Computed values

compound; space group; system; functional; remark; result
asymmetric 44.4° grain boundary (1 -11 5)/(-1 -1 1) (Σ21) in bcc W; -; -; r²SCAN; not checked against measurements; grain boundary energy (γgb) 2.82 J/m2
epsilon-hafnium(II) hydride; I4/mmm, no. 139; -; r²SCAN+rVV10//rev-vdW-DF2; not checked against measurements; "ΔGf(200 °C) from Hf(s) and H2(g, 1 bar), harmonic approximation -0.308 eV/atom; ΔGf(300 °C) from Hf(s) and H2(g, 1 bar), harmonic approximation -0.259 eV/atom; ΔGf(400 °C) from Hf(s) and H2(g, 1 bar), harmonic approximation -0.209 eV/atom"
amorphous Ga-Zn oxide (Ga:Zn = 5:1); -; "O vacancy (charge +1; the missing O was bonded to 2 Ga and 1 Zn; nearest metals Ga at 1.8 Å, Zn at 2.0 Å, Ga at 2.7 Å, Ga at 3.2 Å and Ga at 3.7 Å)"; r²SCAN; "not checked against measurements; a learned potential made the glass; this form is never the stable one in HSE06"; "root-mean-square width of the entire electron spin resonance spectrum arising from indium, gallium and hydrogen hyperfine interactions 104.1 mT; residual In, Ga and H hyperfine-induced ESR width without the dominant nucleus (SD of the full spectrum about its centre) 2.9 mT; PR_spin (fraction of cell, ≈170 atoms) 0.030"
adsorbed hydrogen atom on a rhodium (111) surface already carrying 1.9 cyclopentadienyl ligands per square nanometer; -; slab cell with a surface area of 1.57 nm²; RPBE//rev-vdW-DF2; the same calculation in rev-vdW-DF2 missed its lab check on clean surfaces; formation energy relative to H2(g) -0.34 eV
GaN (gallium(III) nitride); -; Zn-for-Ga substitution, charge state -1, free-carrier scattering neglected, defect concentration 1 × 10²⁰ cm⁻³, directionally averaged; HSE06 (partly with r²SCAN force constants) + T-matrix and Boltzmann transport; "the same calculation in r2SCAN missed its lab check on dopants that give free carriers; the defect's scattering is probably a little low"; "κ_lat(200 K) 310 W/m·K; κ_lat(400 K) 138 W/m·K; κ_lat(600 K) 90.2 W/m·K"
hexagonal GaN (P63mc) in which Te substitutes for 2.08% of the N (dopant concentration 9.2×10²⁰ cm⁻³); -; periodic dopants in the neutral charge state, lattice vectors of the r2SCAN-relaxed undoped host, spin-orbit effects omitted; r²SCAN; the same calculation in HSE06 missed its lab check; "Burstein–Moss shift ΔEBM (undoped host, rigid bands, same electron concentration) 1.330 eV; optical effective mass m*_opt from rigidly filling the undoped host's conduction band with as many electrons 0.420 mₑ; unscreened plasma energy of the undoped host in the rigid-band approximation at the same electron concentration 1.73 eV"
a-In–Ga–Zn–O with cation ratio In:Ga:Zn = 10:1:1; -; Zn atom (bonded to 5 O at 1.99 to 2.09 Å), sample 4, generated by quenching, no defect introduced; HSE06 on r²SCAN geometries; "such values missed their lab check; a learned potential made the glass"; ⁶⁷Zn NMR quadrupolar coupling parameter C_Q 20.3 MHz
amorphous Ga-Zn oxide (Ga:Zn = 1:1); -; "Zn atom (bonded to 4 O; 2.57 Å from the defect) at interstitial H (charge +1; as a hydroxyl; nearest metals Ga at 2.4 Å, Ga at 2.6 Å, Zn at 2.6 Å, Zn at 2.6 Å and Zn at 2.6 Å)"; HSE06 on r²SCAN geometries; "such values missed their lab check; a learned potential made the glass; includes a lasting rearrangement of the glass"; ⁶⁷Zn NMR quadrupolar coupling parameter C_Q 30.7 MHz